| formula | system | theory | remark | electronic energy of reaction [eV] | Gibbs free energy of reaction at 200 °C and 1 bar partial pressure of each gas [eV] | Gibbs free energy of reaction at 300 °C and 1 bar partial pressure of each gas [eV] | Gibbs free energy of reaction at 400 °C and 1 bar partial pressure of each gas [eV] |
|---|---|---|---|---|---|---|---|
| reaction Pt(acac)2(g) + 23 H2O2(g) → Pt(s) + 10 CO2(g) + 30 H2O(g) | acac: acetylacetonate | r2SCAN+rVV10//rev-vdW-DF2 | this method missed its lab check, putting depositions too far uphill | -73.99 | -84.97 | -87.13 | -89.23 |